When intermetallic Rh₈Al₅Ga₃ (space group No. 1) is calculated with hybrid DFT (HSE06) (remark: doubtful: it includes the strain energy of another functional's geometry), the energy relative to the composition-weighted average of RhAl and RhGa in their P213 forms is -0.471 meV atom⁻¹.